Computed values

r2SCAN+rVV10 run on W3KTe3 (P63/m, hexagonal) finished: density = 8.69 g/cm³, energy above competing phases = -32 meV/atom, cohesive energy = 5.18 eV/atom